Simulation summary

tungstic oxide in #14, Br substituting for O, on the 4e site with 2 W neighbours at a mean 1.97 Å by DFT (r2SCAN) -> distance between Br and its nearest neighbor O in the +5 charge state 1.85 angstrom, Br displacement from the ideal lattice site, charge state +5 1.77 angstrom, distance between Br and its nearest neighbor O in the +3 charge state 2.05 angstrom, Br displacement from the ideal lattice site, charge state +3 1.21 angstrom, distance between Br and its nearest neighbor W in the +1 charge state 2.47 angstrom, Br displacement from the ideal lattice site, charge state +1 0.76 angstrom